Calculated properties

r2SCAN+rVV10 gives Ba2CdO2I2 (C2/m, #12) an energy offset between the first and second valence bands of 0.01 eV.